formula	symmetry	system	theory	remark	specific surface energy [J/m²]
D1a Ni4Mo	-	(100)-oriented surface, thickness t = 11.3 Å	LDA	doubtful: it includes the strain energy of another functional's geometry	3.3
NiCo4Fe5	P4/m	(101)-oriented surface, thickness t = 10.3 Å	HSEsol	doubtful: it includes the strain energy of another functional's geometry	2.9
barium disulfide	C2/c	(010)-oriented surface, thickness t = 9.4 Å	GGA-PBEsol	-	0.6
BiAuPd2	Fm-3m	(110)-oriented surface, thickness t = 4.6 Å	PET-OMat-S (machine-learned potential)	-	0.7